DFT results

We ran HISS on the (1 0 1) surface plane of RhCaAsF in #129 (t$_{film}$ = 10.8 Å) and found that its DOS within ~0.2 eV of E$_{F}$ is 0.106 states/eV per atom.
When the (100) surface of La2Ni2Ga in P4/mbm (7.2 Å film) is calculated with HSE06, the DOS within ~0.2 eV of E$_{F}$ is 0.512 states/eV per atom.
We ran r2SCAN on the (110) surface of Co5Ga4Al in P4/mmm (8.0 Å film) and found that its DOS within ~0.2 eV of E$_{F}$ is 0.625 states/eV per atom.
We ran vdW-DF-cx on the (0 0 1) surface plane of In$_{2}$Ca$_{4}$O in #141 (t$_{film}$ = 20.5 Å) and found that its DOS within ~0.2 eV of E$_{F}$ is 0.635 states/eV per atom.